DFT results

formula & symmetry & method & alloy formation enthalpy from the P63mc parent compounds SiC and GeC [meV/atom] \\
\hline
SiGeC2 & Cm & PET-OMat-S (machine-learned potential) & 6.907 \\